With r2SCAN, we obtain for Ca₂Au₃Bi (space group P6/mmm) an imaginary dielectric function ε2 (interband only) at 0.5 eV of 25, an imaginary dielectric function ε2 (interband only) at 0.75 eV of 24, an imaginary dielectric function ε2 (interband only) at 1 eV of 19, an imaginary dielectric function ε2 (interband only) at 1.25 eV of 16, an imaginary dielectric function ε2 (interband only) at 1.5 eV of 15 and an imaginary dielectric function ε2 (interband only) at 2 eV of 11.

Calculations on CaMg3Rh4 (space group P4/mmm) with r2SCAN yield an imaginary dielectric function ε2 (interband only) at 3 eV of 7.8 and an imaginary dielectric function ε2 (interband only) at 5 eV of 5.1.

With r2SCAN, we obtain for Ca3Cu7Ge4 (space group Imm2) an imaginary dielectric function ε2 (interband only) at 0.5 eV of 41, an imaginary dielectric function ε2 (interband only) at 0.75 eV of 31, an imaginary dielectric function ε2 (interband only) at 1 eV of 23, an imaginary dielectric function ε2 (interband only) at 1.25 eV of 26, an imaginary dielectric function ε2 (interband only) at 1.5 eV of 31 and an imaginary dielectric function ε2 (interband only) at 2 eV of 19.

Calculations on Sr₄Pd₃P (space group Pmm2) with r2SCAN yield an imaginary dielectric function ε2 (interband only) at 3 eV of 10 and an imaginary dielectric function ε2 (interband only) at 5 eV of 4.3.